Computed values

When an O atom (bonded to 1 In and 2 Ga at 1.86 to 2.11 Å) in non-crystalline In-Ga oxide of metal composition In:Ga = 1:1 (defect-free, melt-quenched sample 6) is calculated with HSE06 on r2SCAN geometries (remark: such values missed their lab check; a learned potential made the glass), the ¹⁷O quadrupolar coupling constant C_Q is 2.69 MHz.